First-principles data

[rev-vdW-DF2] 2-atom palladium cluster supported on the bare (10-10) surface of wurtzite ZnO, best structure from the search, no reaction with the substrate (remark: the same calculation in r2SCAN+rVV10 missed its lab check): binding energy per atom against isolated adatoms (positive if bound) = 0.25 eV, energy to detach one atom as an isolated adatom = 0.51 eV, energy per atom relative to the bulk metal = 1.81 eV, binding energy per atom against free atoms (positive if bound) = 2.21 eV